DFT results

r²SCAN predicts that an In atom (neighbours O at 2.10, 2.11, 2.18, 2.20 and 2.20 Å; nearest metal Zn at 3.28 Å) in InGaZnO$_4$ in the amorphous state (defect-free, quenched sample 1) (remark: not checked against measurements; a learned potential made the glass) has an In 1s binding energy shift without final-state effects, relative to the In average in the defect-free film of 0.52 eV.